Computed values

compound  space group  case  method  density of states within about 0.2 eV of the Fermi level [states/eV per atom]
hexagonal titanium cobalt silicide TiCoSi (10-10)  No. 189  5.2 Å thick film  DFT-r2SCAN  1.059
monoclinic GeSiTi  No. 15  -  DFT (LDA)  0.359
tetragonal intermetallic TiAg (110)  No. 129  8.0 Å thick film  DFT (LDA)  1.143
trigonal tantalum molybdenum nitride TaMoN2 (10-10)  No. 164  9.9 Å thick film  DFT-PBEsol  0.390